First-principles data

Task: estimate the r2SCAN+rVV10//rev-vdW-DF2 result for the reaction HCOOH* + Cl* → HCOO* + HCl* on the Mo(110) surface (remark: the same calculation in rev-vdW-DF2 missed its lab check).
Answer: activation barrier from the separately adsorbed reactants 1.50 eV